First-principles data

| formula | case | method | remark | result |
|---|---|---|---|---|
| 4H-SiC (0001) bearing a single OH on each uppermost Si atom | ordered monolayer of the aminosilane C15H33NSi (O-H* + R-SiMe2(NMe2) → O-SiMe2R* + HNMe2, R = undec-10-enyl) | rev-vdW-DF2 | not checked against measurements; on the hexagonally stacked one of this polytype's two terraces; a small difference, which magnifies errors; at one density or more, the reference surface relaxed to a lower form | reaction energy per added molecule (on going from 2.04 to 2.44 per nm², negative if favourable) -0.3 eV; reaction energy per added molecule (on going from 2.44 to 3.05 per nm², negative if favourable) -1.2 eV |
| bare tetragonal SrTiO3(001), TiO2-ended | ordered monolayer of the amine C10H6F17N (R-NH2 → RNH2*, R = 1H,1H,2H,2H-perfluorodecyl) | rev-vdW-DF2 | not checked against measurements; a small difference, which magnifies errors | reaction energy per added molecule (on going from 1.65 to 2.20 per nm², negative if favourable) -1.7 eV; reaction energy per added molecule (on going from 2.20 to 3.30 per nm², negative if favourable) -1.4 eV |
| bare (110) surface of RuO₂ | ordered monolayer of the carboxylic acid C13H26O2 (R-COOH → RCOO* + H*, R = dodecyl, H* on a surface anion) | rev-vdW-DF2 | not checked against measurements; r2SCAN+rVV10's magnetism here may be an artefact; a small difference, which magnifies errors; at one density or more, without spin, though the layer may be magnetic | reaction energy per added molecule (on going from 2.55 to 3.40 per nm², negative if favourable) -2.3 eV |
| bare rutile TiO2(110) | ordered monolayer of the thiol C6H6S (R-SH → RS* + H*, R = phenyl, H* on a surface anion) | rev-vdW-DF2 | not checked against measurements; sensitive to the slab's thickness; a small difference, which magnifies errors; at one density or more, protons moved, so the layer isn't quite the equation's product | reaction energy per added molecule (on going from 2.61 to 3.49 per nm², negative if favourable) -0.8 eV |
| bare (100) surface of MgO | ordered monolayer of the phosphonic acid C6H7O3P (R-PO(OH)2 → RPO3H* + H*, R = phenyl, H* on a surface anion) | rev-vdW-DF2 | not checked against measurements; a small difference, which magnifies errors; at one density or more, protons moved, so the layer isn't quite the equation's product; at one density or more, the molecules pull a cation off the surface, and may etch it | reaction energy per added molecule (on going from 3.25 to 3.79 per nm², negative if favourable) -4.8 eV; reaction energy per added molecule (on going from 3.79 to 4.55 per nm², negative if favourable) -3.1 eV |
| bare Ru(10-10) | ordered monolayer of the phosphonic acid C4H11O3P (R-PO(OH)2 → RPO3H* + ½ H2, R = butyl) | r²SCAN+rVV10 on rev-vdW-DF2 geometries | not checked against measurements; a small difference, which magnifies errors | reaction energy per added molecule (on going from 3.49 to 4.36 per nm², negative if favourable) -3.0 eV |
| OH-covered (0001) face of α-Al₂O₃ bearing 15.3 bridging OH groups per square nanometre | ordered monolayer of the silanetriol C6H7F9O3Si (O-H* + R-Si(OH)3 → O-Si(OH)2R* + H2O, R = 1H,1H,2H,2H-perfluorohexyl) | optB88-vdW on rev-vdW-DF2 geometries | not checked against measurements; the silanes aren't cross-linked; a small difference, which magnifies errors | reaction energy per added molecule (on going from 2.56 to 3.41 per nm², negative if favourable) -1.5 eV |
| bare Au(111) substrate | ordered monolayer of the amine C12H27N (R-NH2 → RNH2*, R = dodecyl) | r²SCAN+rVV10 on rev-vdW-DF2 geometries | not checked against measurements; without the herringbone reconstruction; a small difference, which magnifies errors | reaction energy per added molecule (on going from 3.92 to 4.58 per nm², negative if favourable) -0.9 eV |
| bare Pt(111) substrate | ordered monolayer of the phosphonic acid C12H11O3P (R-PO(OH)2 → RPO3H* + ½ H2, R = biphenyl-4-yl) | r²SCAN+rVV10 on rev-vdW-DF2 geometries | not checked against measurements; a small difference, which magnifies errors; at one density or more, includes a rearrangement of the surface | reaction energy per added molecule (on going from 4.28 to 5.00 per nm², negative if favourable) -1.6 eV |
| bare Cu(110) substrate | ordered monolayer of the carboxylic acid C9H18O2 (R-COOH → RCOO* + ½ H2, R = octyl) | BEEF-vdW on rev-vdW-DF2 geometries | not checked against measurements; a thicker slab binds a little more weakly; a small difference, which magnifies errors | reaction energy per added molecule (on going from 3.72 to 4.46 per nm², negative if favourable) -1.6 eV; reaction energy per added molecule (on going from 4.46 to 5.58 per nm², negative if favourable) 0.0 eV |
| bare Nb(110) substrate | ordered monolayer of the thiol C10H5F17S (R-SH → RS* + ½ H2, R = 1H,1H,2H,2H-perfluorodecyl) | rev-vdW-DF2 | not checked against measurements; a small difference, which magnifies errors | reaction energy per added molecule (on going from 2.61 to 3.26 per nm², negative if favourable) -3.2 eV; reaction energy per added molecule (on going from 3.26 to 3.72 per nm², negative if favourable) -3.0 eV |
| bare Ta(110) substrate | ordered monolayer of the phosphonic acid C2H7O3P (R-PO(OH)2 → RPO3H* + ½ H2, R = ethyl) | optB88-vdW on rev-vdW-DF2 geometries | not checked against measurements; a small difference, which magnifies errors | reaction energy per added molecule (on going from 3.72 to 4.35 per nm², negative if favourable) -3.9 eV; reaction energy per added molecule (on going from 4.35 to 5.21 per nm², negative if favourable) -2.4 eV |
| bare Ti(0001) substrate | ordered monolayer of the thiol C18H38S (R-SH → RS* + ½ H2, R = octadecyl) | rev-vdW-DF2 | not checked against measurements; r2SCAN+rVV10's magnetism here may be an artefact; a small difference, which magnifies errors; at one density or more, without spin, though the layer may be magnetic | reaction energy per added molecule (on going from 3.85 to 4.49 per nm², negative if favourable) -3.4 eV; reaction energy per added molecule (on going from 4.49 to 5.39 per nm², negative if favourable) -4.5 eV |
| bare monoclinic HfO₂(001) substrate | ordered monolayer of the alcohol C10H5F17O (R-OH → RO* + H*, R = 1H,1H,2H,2H-perfluorodecyl, H* on a surface anion) | rev-vdW-DF2 | not checked against measurements; the surface may rebuild to a lower form; a small difference, which magnifies errors | reaction energy per added molecule (on going from 2.53 to 3.79 per nm², negative if favourable) -2.3 eV |
| bare Co(0001) substrate | ordered monolayer of the carboxylic acid C19H38O2 (R-COOH → RCOO* + ½ H2, R = octadecyl) | optB88-vdW on rev-vdW-DF2 geometries | not checked against measurements; a small difference, which magnifies errors | reaction energy per added molecule (on going from 3.81 to 4.76 per nm², negative if favourable) -3.4 eV; reaction energy per added molecule (on going from 4.76 to 5.44 per nm², negative if favourable) -3.2 eV |
| uncoated rutile-phase GeO₂(110) | ordered monolayer of the sulfonic acid C6H6O3S (R-SO3H → RSO3* + H*, R = phenyl, H* on a surface anion) | r²SCAN+rVV10 on rev-vdW-DF2 geometries | not checked against measurements; sensitive to the slab's thickness; a small difference, which magnifies errors; at one density or more, not every molecule is bonded to the surface; at one density or more, protons moved, so the layer isn't quite the equation's product | reaction energy per added molecule (on going from 3.74 to 4.20 per nm², negative if favourable) 0.8 eV |
| bare monoclinic ZrO₂(-111) substrate | ordered monolayer of C6H6O (R-OH → RO* + H*, R = phenyl, H* on a surface anion) | r²SCAN+rVV10 on rev-vdW-DF2 geometries | not checked against measurements; a small difference, which magnifies errors | reaction energy per added molecule (on going from 2.25 to 4.51 per nm², negative if favourable) -1.2 eV |
| bare Rh(111) substrate | ordered monolayer of the phosphonic acid C6H7O3P (R-PO(OH)2 → RPO3* + H2, R = phenyl) | BEEF-vdW on rev-vdW-DF2 geometries | not checked against measurements; a small difference, which magnifies errors | reaction energy per added molecule (on going from 3.22 to 4.02 per nm², negative if favourable) -0.9 eV; reaction energy per added molecule (on going from 4.02 to 4.60 per nm², negative if favourable) 1.4 eV |
| bare (110) surface of NiAl | ordered monolayer of the alkyne C14H26 (R-C≡CH → RCC* + ½ H2, R = dodecyl) | rev-vdW-DF2 | not checked against measurements; a small difference, which magnifies errors | reaction energy per added molecule (on going from 3.46 to 4.33 per nm², negative if favourable) -2.8 eV |
| bare (110) surface of RuAl | ordered monolayer of the amine C6H7N (R-NH2 → RNH2*, R = phenyl) | optB88-vdW on rev-vdW-DF2 geometries | not checked against measurements; r2SCAN+rVV10's magnetism here may be an artefact; a small difference, which magnifies errors; at one density or more, a ring has leant over, and binds through its carbons | reaction energy per added molecule (on going from 3.19 to 3.99 per nm², negative if favourable) -0.1 eV |
| clean β-Ga₂O₃ (010) surface | ordered monolayer of the alcohol C18H38O (R-OH → RO* + H*, R = octadecyl, H* on a surface anion) | BEEF-vdW on rev-vdW-DF2 geometries | not checked against measurements; the uncoated surface has a lower, rebuilt form; a small difference, which magnifies errors | reaction energy per added molecule (on going from 2.91 to 4.37 per nm², negative if favourable) -2.0 eV |
| bare (111) surface of Cu₂O | ordered monolayer of the sulfonic acid C6H6O3S (R-SO3H → RSO3* + H*, R = phenyl, H* on a surface anion) | BEEF-vdW on rev-vdW-DF2 geometries | not checked against measurements; a non-stoichiometric surface may be more stable; a small difference, which magnifies errors; at one density or more, not every molecule is bonded to the surface; at one density or more, protons moved, so the layer isn't quite the equation's product; at one density or more, includes a rearrangement of the surface | reaction energy per added molecule (on going from 3.23 to 4.84 per nm², negative if favourable) -0.5 eV |
| bare Ag(111) substrate | ordered monolayer of the alkyne C20H38 (R-C≡CH → RCC* + ½ H2, R = octadecyl) | rev-vdW-DF2 | not checked against measurements; a small difference, which magnifies errors | reaction energy per added molecule (on going from 3.97 to 4.63 per nm², negative if favourable) -1.8 eV; reaction energy per added molecule (on going from 4.63 to 5.56 per nm², negative if favourable) -1.6 eV |
| bare WC(0001), ending in W | ordered monolayer of the phosphonic acid C10H6F17O3P (R-PO(OH)2 → RPO3H* + ½ H2, R = 1H,1H,2H,2H-perfluorodecyl) | BEEF-vdW on rev-vdW-DF2 geometries | not checked against measurements; a small difference, which magnifies errors | reaction energy per added molecule (on going from 2.28 to 2.73 per nm², negative if favourable) -4.2 eV; reaction energy per added molecule (on going from 2.73 to 3.42 per nm², negative if favourable) -3.4 eV |